[r2SCAN+rVV10 on rev-vdW-DF2 geometries] (111) face of bare aluminum, ordered monolayer of the phosphonic acid C6H7O3P (R-PO(OH)2 → RPO3H* + ½ H2, R = phenyl), areal density 4.15 nm⁻², 2-molecule supercell (remark: this kind of calculation missed its lab check; such changes were mostly too negative; a thicker slab binds a little more weakly): change in work function on coating = -2.06 eV
[HSEsol] sphalerite ZnSe, Se-site P (P_{Se}), charge-state-specific ground-state geometry (remark: not checked against measurements): relaxation volume (charge -1, Fermi level at the valence band top) = -5.0 Å³, relaxation volume (charge -1, Fermi level at the conduction band bottom) = -15.7 Å³, slope of the formation energy with tensile biaxial strain in the (001) plane (charge -1, Fermi level at the valence band top) = 17 meV/%, slope of the formation energy with tensile strain under uniaxial stress along [110] (charge -1, Fermi level at the valence band top) = 9 meV/%